- MgAl2GeP4 in I-4: the study of doping limits (r2SCAN, against HSE06's band edges) p-type pinning energy relative to the VBM 1.12 eV, upper limit of the Fermi level under n-type doping, measured down from the CBM 0.51 eV, lesser of the p-type doping limit above EV and the n-type doping limit below EC 0.51 eV